diamond cubic Si [Fd-3m], Y on Si's site, charge 0, spin 1/2, about C1 symmetry, nucleus: Si with 4 Si at 2.32 to 2.37 Å, 2.32 Å from the atom with the most spin by HSE06 (remark: sensitive to the k-mesh) -> spin-up minus spin-down electron count in the atom's Voronoi cell 0.023 electrons, s-projected spin magnetization within the atom's PAW sphere 0.003 electrons, N$_p$↑ − N$_p$↓ in the atom's PAW sphere 0.004 electrons, d-orbital spin population in the atom's PAW sphere 0.002 electrons
HfO2 [Pca21], interstitial H, charge 0, spin 1/2, about C1 symmetry, nucleus: Hf with 7 O at 2.04 to 2.32 Å and 1 H at 2.30 Å, 2.3 Å from the atom with the most spin by r²SCAN on HSE06 geometries (remark: this charge is never the stable one; the electron may be partly the host's own) -> spin-up minus spin-down electron count in the atom's Voronoi cell 0.077 electrons
4H-SiC, vacancy-F pair (V$_{Si}$–F$_{i}$), 4H polytype, charge -2, spin 1/2, on the quasi-cubic site of Si, about Cs symmetry, nucleus: Si with 4 C at 1.83 to 1.90 Å, 1.83 Å from the atom with the most spin by HSE06 -> spin-up minus spin-down electron count in the atom's Voronoi cell 0.016 electrons, s-projected spin magnetization within the atom's PAW sphere -0.004 electrons, N$_p$↑ − N$_p$↓ in the atom's PAW sphere -0.008 electrons, d-orbital spin population in the atom's PAW sphere 0.014 electrons
beta-Si$_3$N$_4$, interstitial Fe (Fe$_{i}$), charge +2, spin 2, about Ci symmetry, nucleus: Si with 4 N at 1.70 to 1.77 Å, 2.83 Å from the atom with the most spin, mean of 2 alike, the higher in isotropic coupling's size of 2 such by r²SCAN on HSE06 geometries -> spin-up minus spin-down electron count in the atom's Voronoi cell -0.002 electrons
alpha-quartz SiO$_2$, C-Ge pair (CSi–GeSi), charge +1, spin 1/2, about C1 symmetry, nucleus: Si with 4 O at 1.61 Å, 4.12 Å from the atom with the most spin by PBEsol on HSE06 geometries -> spin-up minus spin-down electron count in the atom's Voronoi cell 0.000 electrons